First-principles data

At the DFT (LDA) level, vacancy-compensated Tb-doped Pca2₁ ZrO2, Tb on 12.5% of cation sites and vacancies on 3.12% of O sites (zero external stress, one Zr28Tb4O62 SQS supercell, one domain, index 1 for the long axis and 3 for the polar axis, pointing along P relative to fluorite) (remark: not checked against measurements; a more distorted form of the stress-free polar phase is lower) shows a piezoelectric coefficient e33 of -1.02 C/m2, a piezoelectric coefficient e31 of 1.74 C/m2, a piezoelectric coefficient e32 of -1.02 C/m2, a piezoelectric coefficient e15 of 0.18 C/m2 and a piezoelectric coefficient e24 of 0.97 C/m2.

At the r²SCAN+rVV10 level, La,H-codoped polar orthorhombic Hf0.5Zr0.5O2 (Pca2₁) with La on 3.12% of cation sites and H on 1.56% of anion sites (zero external stress, one Zr16Hf15LaO63H SQS supercell, one domain, index 1 for the long axis and 3 for the polar axis, pointing along P relative to fluorite) (remark: not checked against measurements) shows a piezoelectric coefficient e33 of -1.55 C/m2, a piezoelectric coefficient e31 of -1.63 C/m2, a piezoelectric coefficient e32 of -1.64 C/m2, a piezoelectric coefficient e15 of -0.25 C/m2 and a piezoelectric coefficient e24 of 0.64 C/m2.

At the DFT-r2SCAN level, vacancy-compensated Ho-doped Pca2₁ HfO2, Ho on 18.8% of cation sites and vacancies on 4.69% of O sites (zero external stress, one Hf26Ho6O61 SQS supercell, one domain, index 1 for the long axis and 3 for the polar axis, pointing along P relative to fluorite) (remark: not checked against measurements; the polar phase is strongly distorted) shows a piezoelectric coefficient e33 of -0.13 C/m2, a piezoelectric coefficient e31 of 0.21 C/m2, a piezoelectric coefficient e32 of -0.19 C/m2, a piezoelectric coefficient e15 of 0.23 C/m2 and a piezoelectric coefficient e24 of 0.66 C/m2.